Calculated properties

According to DD-PBE0 on HSE06 geometries, a silicon–carbon divacancy (v(Si)–v(C)) in 3C-SiC (space group F-43m) (3C phase, net charge +1, total spin 3/2, approximate point group C3v) (remark: a state with opposed spins is lower; not HSE06's ground state) has a spin population summed over all C atoms of 2.78 electrons and a spin population summed over all Si atoms of 0.22 electrons.